Calculated properties

With r2SCAN, we obtain for Pd3Pt3Ge8 (space group Pm) (Pm order with 50% unlike pairs) a density of states within about 0.4 eV of the Fermi level of 0.335 states/eV per atom and an energy relative to the P2/m order with 100% unlike pairs of 1.298 meV/atom.

Calculations on TiMoVO6 (space group P-31c) (on the lattice of TiMoTaO6) with r2SCAN yield a density of states within about 0.4 eV of the Fermi level of 0.378 states/eV per atom, a spin polarisation near the Fermi level of 99.43 % and a largest spin moment on one atom of 1.644 μB.

With LAK, we obtain for Ti8C2N3 (space group C2/m) (at 3 GPa) a density of states within about 0.4 eV of the Fermi level of 0.492 states/eV per atom.

With HSEsol, we obtain for ordered Au2Al0.5Ga0.5 (space group No. 26) a density of states within about 0.4 eV of the Fermi level of 0.190 states/eV per atom.

With MS-B86bl, we obtain for TiSn2Te6 (space group No. 148) (R-3 configuration, 33% heteroatomic pairs) a density of states within about 0.4 eV of the Fermi level of 0.506 states/eV per atom.

With AM05, we obtain for BaSr3Cd4Bi4S2 (space group No. 38) (6 GPa) (remark: doubtful) a density of states within about 0.4 eV of the Fermi level of 0.281 states/eV per atom.

With PBEsol, we obtain for Co5Ni2Si2Ge2 (space group No. 156) a density of states within about 0.4 eV of the Fermi level of 0.928 states/eV per atom, a spin polarisation near the Fermi level of -2.80 % and a largest spin moment on one atom of 0.086 μB.

With r2SCAN, we obtain for Ti3VC2P2 (space group No. 164) (+3.6% strain applied along the [0001] axis) a density of states within about 0.4 eV of the Fermi level of 0.444 states/eV per atom, an energy relative to the unstrained cell of 14.21 meV/atom and a uniaxial stress, positive in tension of 10.22 GPa.